| Compound | Case | Functional | Ir-Si distance (new bond in the first product) [Å] | Ir-Si Mayer bond order (new bond in the first product) | Hirshfeld charge on the Ir in the first product [e] | H-O distance (new bond in the second product) [Å] | H-O Mayer bond order (new bond in the second product) |
|---|---|---|---|---|---|---|---|
| the gas-phase silylation Ir(hfac)(CO)2 + SiH4 → Ir(SiH3)(CO)2 + Hhfac | Hhfac: hexafluoroacetylacetone (enol), hfac: hexafluoroacetylacetonate | ωB97X-D3(BJ) | 2.30 | 1.12 | -0.03 | 0.99 | 0.88 |